{"formula": "diamond(111), with one H on each top C atom, after adsorbing 1.1 O per nm²", "case": "reaction H2O(g) → O(surface) + H2(g), 0.88 nm² cell", "xc": "RPBE//r2SCAN+rVV10", "remark": "r2SCAN+rVV10 missed its lab check on metals", "integral reaction energy at this coverage, averaged from zero coverage [eV]": 1.16}
{"formula": "Al0.67Sc0.33N with dual cation substitution by Zn (2.08%) and Si (2.08%) in the layered-hexagonal (h-BN-type) phase, layers held planar", "case": "stress-free, one quasi-random Al30Sc16SiZnN48 cell", "xc": "r2SCAN+rVV10", "remark": "not checked against measurements", "energy relative to the wurtzite-type (B4) structure [meV per formula unit]": 80.4}
{"formula": "Si0.5Ge0.5(100)-2×1:H (one per dimer atom) after H→F exchange at 6.5 per nm²", "case": "recoil ejection of Si from the surface, kick along the outward normal to the Si atom and not to its ligands, which has 3 Si-F and 1 Si-Ge bonds to the surface or its ligands and lies 0.98 Å below the highest atom, 1.22 nm² cell at 0 K", "xc": "r2SCAN", "remark": "Bader's method divides the host's own bonds unreliably", "initial Bader charge of the Si recoil atom [e]": 2.53, "average QTAIM charge of the Ge atoms directly bonded to it before the impulse [e]": -0.15}
{"formula": "non-crystalline Ga-Zn oxide of metal composition Ga:Zn = 1:2", "case": "O atom (bonded to 1 Ga and 2 Zn; 3.23 Å from the defect) at interstitial H (charge +1; as a hydroxyl; nearest metals Zn at 2.5 Å, Ga at 2.5 Å, Zn at 2.6 Å, Zn at 2.9 Å and Zn at 3.1 Å)", "xc": "LAK on r2SCAN geometries", "remark": "such values missed their lab check; a learned potential made the glass", "NQCC C_Q for ¹⁷O [MHz]": 3.05}
{"formula": "low-density a-InGaZnO4 (ρ = 4.75 g/cm³)", "case": "metal with a share of the trapped electrons at an O vacancy (charge 0)", "xc": "r2SCAN ΔSCF", "remark": "not checked against measurements; a learned potential made the glass; some sites aren't minima in HSE06; some sites include a lasting rearrangement of the glass", "Ga 2p BE shift vs. the defect-free film's Ga mean (average of 18 Ga sites) [eV]": -0.45, "Ga 2p binding energy minus its mean value in the defect-free film (minimum over 18 Ga sites) [eV]": -0.93, "XPS binding-energy shift of Ga 2p from the gallium average in the defect-free film (highest value among 18 sites where the probed atom is Ga) [eV]": -0.04, "dispersion (1 s.d.) of gallium 2p core-level shifts among the 18 such sites occupied by gallium [eV]": 0.29, "In 3d BE shift vs. the defect-free film's In mean (average of 34 In sites) [eV]": -0.25, "In 3d binding energy minus its mean value in the defect-free film (minimum over 34 In sites) [eV]": -1.04}
{"formula": "wurtzite ZnO with Be on 25% of the cation sites", "case": "(0001) film at +3% biaxial strain, one quasi-random Zn36Be12O48 cell, lowest unconstrained path found for polarization reversal in 48 formula units", "xc": "PBEsol", "remark": "not checked against measurements", "polarization switching barrier [meV per formula unit]": 41.8}
{"formula": "fluorine substituting for oxygen in amorphous indium zinc oxide with In:Zn = 1:5", "case": "mean over sites", "xc": "r2SCAN + transition-state theory", "remark": "a learned potential made the glass; not checked against measurements; a lower hop is often missed; one hop doesn't show how mobile it is", "log10 of the F hopping rate in s⁻¹ over the lowest barrier, charge state +1, at 100 °C": -8.2, "log10 of the F hopping rate in s⁻¹ over the lowest barrier, charge state +1, at 250 °C": -2.2, "log10 of the F hopping rate in s⁻¹ over the lowest barrier, charge state +1, at 400 °C": 1.2}
{"formula": "non-crystalline In-Zn oxide of metal composition In:Zn = 1:1", "case": "O atom (bonded to 1 In and 3 Zn; 3.58 Å from the defect) at an O vacancy holding one H (charge -1; as H on metal; the missing O was bonded to 1 In and 2 Zn; nearest metals Zn at 1.7 Å, Zn at 1.9 Å, In at 2.1 Å, Zn at 3.3 Å and Zn at 3.5 Å)", "xc": "r2SCAN", "remark": "such values missed their lab check; a learned potential made the glass; it may ionize in a larger cell; metals trap two of the electrons, and in HSE06 such forms are almost never as stable as charge +1", "NQCC C_Q for ¹⁷O [MHz]": -2.70, "asymmetry parameter of the nuclear quadrupole interaction": 0.66}
{"formula": "monoclinic Ga2O3", "case": "Fe(Ga)–Zr(Ga), in its lowest form at each charge", "xc": "HSE06", "remark": "the supercell may bias an open shell's anisotropy; not checked against measurements", "slope of the defect formation energy versus biaxial strain in the (001) plane (tensile positive) for charge state 0 [meV/%]": -185, "formation energy change per unit tensile strain under [100] uniaxial stress, defect charge 0 [meV/%]": -45}
{"formula": "C at the Σ11 (332)[1-10] symmetric tilt grain boundary in bcc W", "case": "one solute atom per 0.94 nm²", "xc": "PBEsol", "remark": "only its sign in r2SCAN was checked against measurements", "Rice-Wang ΔW_sep per solute, most favorable free-surface site on either side of the fracture (< 0 embrittling) [eV]": 0.80}
{"formula": "Al3Pd2", "sg": "No. 164", "case": "substrate-free layer, 3.1 nm thick, parallel to the (0001) plane, 30 atomic layers, both faces Al-terminated and cut 1.02 Å above the next Pd layer", "xc": "PBEsol on rescaled r2SCAN geometries", "remark": "not checked against measurements", "E − E_bulk per atom at 0 K [eV per atom]": 0.102, "energy relative to bulk, normalised to the nominal surface area (T = 0 K) [J/m²]": 1.60}
{"formula": "MgCl2(10-14) facet", "case": "reaction Mg(dmae)* + Cl* + Hdmae(g) → Mg(dmae)2* + HCl(g) (dmae = 2-dimethylaminoethoxide) at a top Mg atom (originally bonded to 5 Cl), 1.56 nm² cell", "xc": "ωB97M-V//r2SCAN+rVV10", "remark": "not checked against measurements", "ΔE of ligand uptake [eV]": -0.48}
{"formula": "gas-phase oxidative addition Rh(MeCp) + CH3OH → RhH(CH3O)(MeCp)", "xc": "ωB97X-D3(BJ)", "entropy change from separated reactants to the triplet-path TS at 298 K and 1 bar [J/(mol K)]": -153.4, "ZPE correction to ΔH‡ (triplet surface, relative to separated reactants) [kJ mol⁻¹]": -9.3}
{"formula": "V_Ga near the interface of Si3N4 on polar Al0.25Ga0.75N surfaces", "case": "5.8 Å into the Al0.25Ga0.75N from interface 1, the metal face, (0001), of Al0.25Ga0.75N against Si3N4, at a site bonded to 4 N, Fermi level at the VBM of Al0.25Ga0.75N, against α-Ga", "xc": "HSE06", "remark": "one site in one model; a hybrid's energy for a metal is a doubtful reference; not checked against measurements", "formation energy of the defect with charge q = 0 [eV]": 7.84, "formation energy of the defect with charge q = -1 [eV]": 9.44, "formation energy of the defect with charge q = -2 [eV]": 11.40, "formation energy of the defect with charge q = -3 [eV]": 13.84}
{"formula": "aqueous W-O scission with HF2⁻ as the etching species (WO2(OH)-OWO2OH cluster for WO3)", "case": "1 further explicit water, etchant at 1 mol/L, a path on which the metal first binds the new group", "xc": "LC-ωPBE-D3(BJ)/SMD//B3LYP-D4", "remark": "this method missed its lab check; includes the metal's uptake of water; the metal may hold too few waters; with so few waters the separated reactants lie too high, so the etchant seems too reactive; forms with a further bridge, which can be much lower, were left out", "reactant-complex free energy at 25 °C, referenced to the free reactants [kJ mol⁻¹]": -11.2, "ΔG for forming the first intermediate, with the bond unbroken and a new non-water ligand on the metal, from the separate reactants at 25 °C [kJ mol⁻¹]": -54.1, "ΔG(separated reactants → TS2) for W–F bond formation with transfer of H at 25 °C [kJ mol⁻¹]": -20.3, "second-intermediate free energy referenced to the free reactants (bond not yet broken, entering group other than water bonded to the metal, 25 °C) [kJ mol⁻¹]": -76.8, "Gibbs free energy of TS3 (W-O bond cleavage) relative to the separated reactants at 25 °C [kJ mol⁻¹]": -42.9, "ΔGPC relative to isolated reactants (T = 25 °C) [kJ mol⁻¹]": -60.0}
{"formula": "vacancy-compensated Lu-doped Hf0.5Zr0.5O2 in the antipolar Pbca structure, 6.25% Lu on cation sites, 1.56% V_O on O sites", "case": "clamped to the polar phase's (001) plane at -2% biaxial strain, in its own lowest orientation, one quasi-random Hf15Zr15Lu2O63 cell", "xc": "r2SCAN+rVV10", "remark": "not checked against measurements", "energy relative to the polar orthorhombic Pca2_1 film [meV per formula unit]": -45.0}
{"formula": "rhombohedral Bi2Te3", "sg": "R-3m", "case": "Sc on Bi's site", "xc": "HSE06", "nearest-neighbour distance dNN of Sc (neighbour: Te), charge 0 [angstrom]": 2.95, "Sc dopant offset from the lattice site at q = 0 [angstrom]": 0.23}
{"formula": "clean RuO2(110) surface", "case": "ordered monolayer of the carboxylic acid C5H10O2 (R-COOH → RCOO* + H*, R = butyl, H* on a surface anion), 3.4 molecules per nm², 2 per cell", "xc": "BEEF-vdW on rev-vdW-DF2 geometries", "remark": "not checked against measurements; r2SCAN+rVV10's magnetism here may be an artefact; without spin, though the layer may be magnetic", "energy of reaction per attached molecule starting from the unfunctionalised substrate and the gas (negative if downhill) [eV]": -2.10}
{"formula": "amorphous oxide with a metal composition of In:Ga:Zn = 2:1:3", "case": "O atom (bonded to 2 In and 2 Zn; 4.00 Å from the defect) at interstitial H (charge +1; as a hydroxyl; nearest metals In at 2.5 Å, In at 2.7 Å, In at 2.8 Å, Zn at 2.9 Å and Zn at 3.1 Å)", "xc": "HSE06 on r2SCAN geometries", "remark": "such values missed their lab check; a learned potential made the glass", "NQCC C_Q for ¹⁷O [MHz]": 3.73}
{"formula": "bare Rh(111) substrate", "case": "ordered monolayer of the thiol C11H24OS (R-SH → RS* + ½ H2, R = 11-hydroxyundecyl), 4.02 molecules per nm², 1 per cell", "xc": "rev-vdW-DF2", "remark": "this kind of calculation missed its lab check; such tilts were far too large", "tail-group tilt (from surface normal) [degrees]": 46}
{"formula": "periclase (MgO)", "case": "point defect C(O), net spin 1 μB at charge +3 and 2 μB at charge +2, in a metastable form at charge +3", "xc": "HISS", "remark": "it has rearranged away from the named sites; one charge is never the lowest (negative U); such values missed their lab check", "Eem^vert (e⁻ capture, initial q = +3) [eV]": 3.40, "optical ionization energy (vertical) for hole detrapping from charge +3 [eV]": 4.41}
{"formula": "β-Si3N4", "sg": "No. 176", "case": "Ti(Si)–H(i), net spin 1 μB at charge -2 and 0 μB at charge -3, in a metastable form at charge -2", "xc": "DD-r2SCAN", "remark": "a lower electronic state was found; the pair isn't bound at some charges; such values missed their lab check", "vertical photoionisation energy for electron release from charge state -3 [eV]": 2.33, "Eem for hole capture at q = -3 (vertical, if radiative) [eV]": 4.62}
{"formula": "hydrogen interstitial (H_i) in the vicinity of the interface between HfO2/SiO2 and Si0.75Ge0.25(001) coherently strained to silicon", "case": "0.3 Å into the amorphous SiO2 from interface 4, the lower (001) face of Si0.75Ge0.25 against SiO2, bonded to 1 O at charge +1, bonded to 1 Si at charge -1", "xc": "HSE06", "remark": "one site in one model; its rebonding leaves an atom further out short of a bond; not converged with the cell's size; its depth differs with its charge; this method missed its lab check", "effective correlation energy U_eff at charge state 0 [eV]": -1.67}
{"formula": "SiH3(NMe2) adsorbed on bare amorphous HfO2", "case": "coverage 0.84 per nm², intact", "xc": "r2SCAN+rVV10", "remark": "one small patch, and a learned potential made the glass", "shortest interfacial N-Hf bond, adsorbate N to substrate Hf [angstrom]": 2.30, "shortest interfacial H-Hf bond, adsorbate H to substrate Hf [angstrom]": 2.01, "shortest interfacial Si-O bond, adsorbate Si to substrate O [angstrom]": 1.66, "largest change in Si-N bond length on adsorption [angstrom]": 0.276, "largest change in Si-H bond length on adsorption [angstrom]": 0.266, "largest change in C-N bond length on adsorption [angstrom]": 0.043}
{"formula": "single Cu adatom on one layer of pseudomorphic Ru on Pt(111)", "xc": "PBEsol", "remark": "the added element's arrangement is assumed", "shortest distance to an Ru atom at the most stable adsorption site [angstrom]": 2.45, "adatom height at the lowest-energy site, relative to the outermost atom of the clean surface [angstrom]": 1.69, "Bader charge at the preferred adsorption site [e]": 0.05, "magnitude of the adatom's Hirshfeld magnetic moment (spin only) at the lowest-energy site [μB]": 0.00}
{"formula": "In at the coincidence interface of Ru(0001) with O-terminated α-quartz SiO2(0001)", "case": "one solute atom per 0.82 nm², matched at 13:4 surface cells, rotated by 13.9°, SiO2 strained by -0.9% and -0.9%", "xc": "RPBE", "remark": "not checked against measurements; an idealized interface, with no sites tried inside the SiO2", "min E_seg vs. substitutional solute in bulk Ru (E_seg < 0: segregation favored) [eV]": -1.55}
{"formula": "sinoite (Si2N2O)", "case": "vanadium-on-Si substitution, charge -2, spin 3/2, about C1 symmetry, nucleus: V with 1 O at 1.92 Å and 3 N at 2.04 to 2.05 Å, part of the defect and with the most spin", "xc": "r2SCAN on HSE06 geometries", "Voronoi spin population of the atom [electrons]": 2.572}
{"formula": "ordered GeSe0.25S0.75", "sg": "No. 2", "case": "point defect Ga(Ge), an ordered alloy, on the 2i site with 3 S neighbours at a mean 2.44 Å", "xc": "r2SCAN+rVV10 with HSE06 band edges", "remark": "this method missed its lab check", "ε(1+/0) − Ev [eV]": 0.27, "Ec − ε(1+/0) [eV]": 1.35, "ε(0/1−) − Ev [eV]": 0.54, "Ec − ε(0/1−) [eV]": 1.08}
{"formula": "amorphous SiO2 with one OH group to six Si (modelled as Si36O75H6)", "case": "one Cl2 molecule", "xc": "PBE0-D3(BJ) on r2SCAN+rVV10 geometries", "remark": "not checked against measurements; the glass is a bond-switching model", "E_sol (most stable site, vs. free gas, < 0 if bound, median of 5 cells) [eV]": -0.49}
{"formula": "4H-SiC", "case": "point defect Ag(Si), 4H polytype, charge -2, spin 1/2, on the hexagonal site of Si, about C1 symmetry, nucleus: C with 3 Si at 1.81 to 1.84 Å and 1 Ag at 2.15 Å, with the most spin", "xc": "HSE06", "¹³C isotropic hyperfine parameter a_iso [MHz]": 40.5, "dipolar ¹³C hyperfine coupling constant T (A∥ = a_iso + 2T) [MHz]": 30.1, "Voronoi spin population of the atom [electrons]": 0.309, "s-projected spin magnetization within the atom's PAW sphere [electrons]": 0.011, "site-projected net spin of p character (PAW sphere) [electrons]": 0.168}
{"formula": "zincblende InP", "sg": "No. 216", "case": "Si(In)–H(i), charge +1, spin 1/2, about C3v symmetry, nucleus: In with 4 P at 2.54 to 2.55 Å, 2.55 Å from the atom with the most spin, mean of 3 alike", "xc": "DD-PBE0 on HSE06 geometries", "remark": "this charge is never the stable one", "Voronoi spin population of the atom [electrons]": 0.004}
{"formula": "near-interfacial O_i defect in the a-HfO2/single-layer WS2 heterostructure", "case": "3.7 Å into the amorphous HfO2 from interface 2, bonded to 2 Hf at charge 0, bonded to 4 Hf at charge -2", "xc": "HISS", "remark": "one site in one model; includes a wider rearrangement of the stack; the defect moves or rebonds away from this site; its depth differs with its charge; the same calculation in HSE06 missed its lab check", "effective correlation energy U_eff at charge state -1 [eV]": -1.42}